First-principles data

| formula | functional | minimum adsorbate–surface Mo–Si distance [Å] | shortest Mo_ads–Mo_surf distance [Å] | minimum adsorbate–surface Cl–Mo distance [Å] | minimum adsorbate–surface Cl–Si distance [Å] | minimum adsorbate–surface O–Mo distance [Å] | maximum Mo-Cl bond length within the adsorbate [Å] |
|---|---|---|---|---|---|---|---|
| MoOCl₄ adsorbed on tetragonal MoSi₂(110) with mixed Mo/Si termination | rev-vdW-DF2 | 2.55 | 2.93 | 2.46 | 2.72 | 2.03 | 2.56 |